DFT results

- PdNi2Ag3In9 (#156), neutral indium vacancy (VIn) (next to 3 Ag, 6 In, 1 Ni and 1 Pd), 45-atom cell, μ_i = μ_i(pure element): MACE-MPA-0 (machine-learned potential) ΔE_f 0.94 eV